First-principles data

When a (010) slab of AgCoF5 [C2/c, monoclinic] (a half layer of Ag2Co2 termination above 2 F, from the bulk band edges) is calculated with r2SCAN+U, the ionization potential is 8.1 eV.